Calculated properties

HfZrSiGeO8 (Imm2); SevenNet-0 (machine-learned potential); minimum optical phonon frequency ω_min at the Γ point (imaginary modes negative): 46.61 cm^-1
W2GeSi3 (Cm); MACE-MPA-0 (machine-learned potential); minimum optical phonon frequency ω_min at the Γ point (imaginary modes negative): 124.5 cm^-1
CoPtNi2 (R3m, #160); EAM (force field); minimum optical phonon frequency ω_min at the Γ point (imaginary modes negative): 67.64 cm^-1
TiW (Cmmm, #65), uniaxially strained by -3% along [010]; DFT (PBE); minimum optical phonon frequency ω_min at the Γ point (imaginary modes negative): 148.2 cm^-1
ordered HgSe0.5Te0.5 (P3m1, #156); DFT (PBEsol); minimum optical phonon frequency ω_min at the Γ point (imaginary modes negative): 17.87 cm^-1
MgCd2ZnO4 (P3m1); MACE-MPA-0+D3(BJ) (machine-learned potential); minimum optical phonon frequency ω_min at the Γ point (imaginary modes negative): 33.05 cm^-1
WSeTe, sheet, +0.75% uniaxial strain along a shortest lattice vector; DFT (PBEsol); minimum optical phonon frequency ω_min at the Γ point (imaginary modes negative): 139.4 cm^-1
antiperovskite La3InN (Pm-3m), -1% biaxial strain in the (001) plane; DFT (PBEsol); minimum optical phonon frequency ω_min at the Γ point (imaginary modes negative): 77.90 cm^-1
rhombohedral perovskite GaLaO3, biaxial ε∥ = +2.4%, (0001) plane; DFT (PBE); minimum optical phonon frequency ω_min at the Γ point (imaginary modes negative): 55.69 cm^-1
LiAgS (F-43m, #216); DFT-LDA; minimum optical phonon frequency ω_min at the Γ point (imaginary modes negative): 162.7 cm^-1
GeSnO2 (P4mm), at 2 GPa; PBE+D3; minimum optical phonon frequency ω_min at the Γ point (imaginary modes negative): 93.79 cm^-1
InGaPSb (P3m1, #156), biaxial ε∥ = -2%, (0001) plane; DFT (PBE); minimum optical phonon frequency ω_min at the Γ point (imaginary modes negative): 36.37 cm^-1
Al2ScInN4 (R3m); PET-MAD-S 1.6+D3(BJ) (machine-learned potential); minimum optical phonon frequency ω_min at the Γ point (imaginary modes negative): 135.3 cm^-1
Ti2NbGe6 (C222, #21); PET-OMat-S (machine-learned potential); minimum optical phonon frequency ω_min at the Γ point (imaginary modes negative): 90.07 cm^-1
hcp Y; MEAM (force field); minimum optical phonon frequency ω_min at the Γ point (imaginary modes negative): 97.85 cm^-1
D022 TiAl3 (I4/mmm, #139); r2SCAN meta-GGA; minimum optical phonon frequency ω_min at the Γ point (imaginary modes negative): 205.7 cm^-1
wurtzite ZnS (P6_3mc, #186); DFT (PBE); minimum optical phonon frequency ω_min at the Γ point (imaginary modes negative): 67.53 cm^-1
Heusler TaRu2Al, 15 GPa; PET-OMat-S (machine-learned potential); minimum optical phonon frequency ω_min at the Γ point (imaginary modes negative): 191.8 cm^-1
Sc3TiN4 (Pm-3m); r2SCAN meta-GGA; minimum optical phonon frequency ω_min at the Γ point (imaginary modes negative): 224.4 cm^-1
Ru4NiSi10 (I4/m, #87); MACE-MPA-0 (machine-learned potential); minimum optical phonon frequency ω_min at the Γ point (imaginary modes negative): 117.2 cm^-1
hexagonal K3Sb, 1.5 GPa; PET-OMAD-S (machine-learned potential); minimum optical phonon frequency ω_min at the Γ point (imaginary modes negative): 37.95 cm^-1
Ga3AsSb2 (Imm2, #44), lattice parameters set to In3AsSb2 values; r2SCAN meta-GGA; minimum optical phonon frequency ω_min at the Γ point (imaginary modes negative): 79.35 cm^-1
AlBN2 (R3m, #160), biaxial ε∥ = +2%, (0001) plane; SevenNet-l3i5 (machine-learned potential); minimum optical phonon frequency ω_min at the Γ point (imaginary modes negative): 278.7 cm^-1
ordered HgSe0.5S0.5 (P-4m2, #115), biaxial ε∥ = -2.4%, (100) plane; SevenNet-l3i5 (machine-learned potential); minimum optical phonon frequency ω_min at the Γ point (imaginary modes negative): 15.22 cm^-1